At the PBEsol+DMFT level, Heusler ScCo₂Sn shows a largest lasting magnetic moment of any d shell in the paramagnetic regime of 0.467 μ_B and a max. d-shell μ_inst of 1.421 μ_B.

According to DFT-PBEsol, Ti₃Sb (111) in Pm3̄m (7.1 Å slab) has a work function Φ of 4.14 eV.

At the OFR2 level, a neutral Al-on-Pt antisite in Mo₆PtAl in P4̄m2 (32-atom simulation cell, with respect to the elemental phases) (remark: doubtful: it includes the strain energy of another functional's geometry) shows a formation enthalpy of -0.48 eV.

At the r²SCAN+D3(BJ) level, a substitutional P impurity at the Cu site in 3R-CuGaO₂ (14.3% P substitution) shows a total magnetization of the cell of 1.938 μ_B and a largest on-site spin moment of 0.335 μ_B.

According to HSEsol, YScMn₂CSi₂ in Cm has a mean density of states in a window of roughly ±0.4 eV centred on EF of 0.436 states/eV per atom, a near-EF spin polarization of 10.76 % and a largest on-site spin moment of 2.628 μ_B.

At the DFT-PBEsol level, Ni₂AlP in P2₁/c shows an elastic-constant Debye temperature TD of 509.1 K.

According to DFT-HSE06, Sr₂GeN₂ (110) in Cmce (4.8 Å slab) has a calculated E_gap of 1.73 eV.

At the DFT (LDA) level, half-Heusler ZrPdGe in F4̄3m (remark: doubtful: it includes the strain energy of another functional's geometry) shows an enthalpy of formation of -0.83 eV per atom.

According to DFT-PBEsol, MgAg₂TeSe₄ in Imma has an average volume per atom of 21.6 Å3/atom.

According to optB88-vdW, the (10-10) surface of Ta2NbC3 in P-3m1 (5.4 Å film) (remark: doubtful) has a work function Φ of 4.12 eV.

At the DFT-PBEsol level, a substitutional Ce impurity at the La site in LaCo₂ in P6/mmm (substituted fraction x = 1/8) (remark: doubtful) shows a lattice parameter a of 3.880 Å, a length of lattice vector c of 4.127 Å, an average distance from the dopant site to its 12 nearest neighbors of 3.010 Å and a volumetric strain based on volume per atom of -1.225 %.

At the DFT-r2SCAN level, TaRuNi₄ in F4̄3m shows a lattice parameter a of 6.599 Å.